Task: estimate the RPBE//rev-vdW-DF2 result for the reaction Mo(CH2CHCH2)Cp(CO)2* + O* → Mo(CH2CCH2)Cp(CO)2* + OH* on Mo(321) (remark: the barrier may be far too high, as the path may not begin at the reactant's lowest pose; only an estimate, as no saddle converged).
Answer: transition-state energy relative to the separately adsorbed reactants 1.50 eV